Within PBEsol, a (001)-oriented FO3PSr surface [P21/c, monoclinic] (10.3 Å film) is found to have a surface energy of 0.31 J m⁻².